r2SCAN+rVV10 + harmonic transition-state theory on rescaled r2SCAN geometries and vibrations run on niobium trialuminide (I4/mmm, tetragonal), Cl diffusing interstitially, fastest diffusion direction, in the (001) plane, p(HCl) = p(H2) = 1 bar, assuming a dilute solution and no compound formation (remark: not checked against measurements) finished: common logarithm of the permeability coefficient in atoms per metre per second at 100 °C = -73.2, common logarithm of the permeability coefficient in atoms per metre per second at 400 °C = -32.8, common logarithm of the permeability coefficient in atoms per metre per second at 800 °C = -14.0
r2SCAN+rVV10 + harmonic transition-state theory on rescaled r2SCAN geometries and vibrations run on AlTa2C (P63/mmc, hexagonal), Cl diffusing interstitially, fastest diffusion direction, in the (001) plane, p(HCl) = p(H2) = 1 bar, assuming a dilute solution and no compound formation (remark: not checked against measurements) finished: common logarithm of the permeability coefficient in atoms per metre per second at 100 °C = -55.3, common logarithm of the permeability coefficient in atoms per metre per second at 400 °C = -23.0, common logarithm of the permeability coefficient in atoms per metre per second at 800 °C = -7.9
RPBE + harmonic transition-state theory on rescaled r2SCAN geometries and vibrations run on platinum dialuminide (Fm-3m, cubic), S diffusing interstitially, S on the Pt sublattice in equilibrium, displaced Pt ejected, ambient 1 bar H2S plus 1 bar H2, dilute-limit, compound formation neglected (remark: not checked against measurements; the lowest interstitial has a host atom off its site, which may take a high barrier to reach; in the undisturbed crystal it would dissolve less, bind to vacancies much more strongly and perhaps move faster) finished: common logarithm of the permeability coefficient in atoms per metre per second at 100 °C = -11.5, common logarithm of the permeability coefficient in atoms per metre per second at 400 °C = 2.6, common logarithm of the permeability coefficient in atoms per metre per second at 800 °C = 9.2
r2SCAN+rVV10 + harmonic transition-state theory on rescaled r2SCAN geometries and vibrations run on ruthenium metal (P63/mmc, hexagonal), S diffusing interstitially, (001) in-plane, fastest direction overall, S2 gas at 1 bar, extrapolated from infinite dilution assuming no compound forms (remark: not checked against measurements; the small cell strains the interstitial, raising its energy; the small cell strains the saddle, raising its energy) finished: common logarithm of the permeability coefficient in atoms per metre per second at 100 °C = -40.2, common logarithm of the permeability coefficient in atoms per metre per second at 400 °C = -14.6, common logarithm of the permeability coefficient in atoms per metre per second at 800 °C = -2.7
r2SCAN+rVV10 + harmonic transition-state theory on rescaled r2SCAN geometries and vibrations run on ruthenium oxide (P42/mnm, tetragonal), N diffusing interstitially, ground state N on an O site with the O atom pushed out, 1 bar N2, dilute limit, no compound formation (remark: not checked against measurements; run without spin, though r2SCAN would give the crystal moments) finished: common logarithm of the permeability coefficient in atoms per metre per second at 100 °C = -51.3, common logarithm of the permeability coefficient in atoms per metre per second at 400 °C = -20.2, common logarithm of the permeability coefficient in atoms per metre per second at 800 °C = -5.7
RPBE + harmonic transition-state theory on rescaled r2SCAN geometries and vibrations run on MoSi2 (I4/mmm), S migration by the interstitial mechanism, in the fastest direction, within the (001) plane, under 1 bar of S2, as if the solution stayed dilute and no compound formed (remark: not checked against measurements) finished: common logarithm of the permeability coefficient in atoms per metre per second at 100 °C = -73.8, common logarithm of the permeability coefficient in atoms per metre per second at 400 °C = -33.2, common logarithm of the permeability coefficient in atoms per metre per second at 800 °C = -14.4
r2SCAN+rVV10 + harmonic transition-state theory on rescaled r2SCAN geometries and vibrations run on rhodium silicide (Pnma, orthorhombic), Br diffusing interstitially, Br on the Si site with that atom kicked out in the ground state, along the fastest diffusion direction, [010], at 1 bar Br2, assuming a dilute solution and no compound formation (remark: not checked against measurements; the lowest interstitial has a host atom off its site, which may take a high barrier to reach; the small cell strains the interstitial, raising its energy; the small cell strains the saddle, raising its energy; a lower path may have been missed) finished: common logarithm of the permeability coefficient in atoms per metre per second at 100 °C = -87.0, common logarithm of the permeability coefficient in atoms per metre per second at 400 °C = -40.4, common logarithm of the permeability coefficient in atoms per metre per second at 800 °C = -18.8
RPBE + harmonic transition-state theory on rescaled r2SCAN geometries and vibrations run on titanium diboride (P6/mmm, hexagonal), Cl diffusing interstitially, (001) in-plane, fastest direction overall, Cl2 gas at 1 bar, extrapolated from infinite dilution assuming no compound forms (remark: not checked against measurements; one hop wasn't confirmed by a DFT saddle, so a barrier may be higher) finished: common logarithm of the permeability coefficient in atoms per metre per second at 100 °C = -157.9, common logarithm of the permeability coefficient in atoms per metre per second at 400 °C = -79.8, common logarithm of the permeability coefficient in atoms per metre per second at 800 °C = -43.6
r2SCAN+rVV10 + harmonic transition-state theory on rescaled r2SCAN geometries and vibrations run on niobium diboride (P6/mmm, hexagonal), F diffusing interstitially, fastest diffusion direction, in the (001) plane, p(HF) = p(H2) = 1 bar, assuming a dilute solution and no compound formation (remark: not checked against measurements; the real crystal is probably full of vacancies, unlike this ideal one) finished: common logarithm of the permeability coefficient in atoms per metre per second at 100 °C = -69.6, common logarithm of the permeability coefficient in atoms per metre per second at 400 °C = -30.9, common logarithm of the permeability coefficient in atoms per metre per second at 800 °C = -12.9
r2SCAN + harmonic transition-state theory run on TiRu (Pm-3m, cubic), C diffusing interstitially, exposed to CH4 and H2 at 1 bar each, extrapolated from infinite dilution, ignoring compound formation (remark: not checked against measurements) finished: common logarithm of the permeability coefficient in atoms per metre per second at 100 °C = -29.1, common logarithm of the permeability coefficient in atoms per metre per second at 400 °C = -3.8, common logarithm of the permeability coefficient in atoms per metre per second at 800 °C = 8.3
PBEsol + harmonic transition-state theory on rescaled r2SCAN geometries and vibrations run on Mo3Al (Pm-3n), He migration by the interstitial mechanism, under 1 bar of He, as if the solution stayed dilute and no compound formed (remark: not checked against measurements) finished: common logarithm of the permeability coefficient in atoms per metre per second at 100 °C = -53.1, common logarithm of the permeability coefficient in atoms per metre per second at 400 °C = -22.3, common logarithm of the permeability coefficient in atoms per metre per second at 800 °C = -7.9
PBEsol + harmonic transition-state theory on rescaled r2SCAN geometries and vibrations run on tungsten mononitride (Pm-3m, cubic), C diffusing interstitially, path through substitutional C formed by N kick-out, CH4/H2 atmosphere with 1 bar of each gas, ideal dilute behaviour assumed, compound formation excluded (remark: not checked against measurements; a lower path may have been missed; reaching this path from the most stable site may cost more; beyond the dilute limit, so only a formal value) finished: common logarithm of the permeability coefficient in atoms per metre per second at 800 °C = -2.8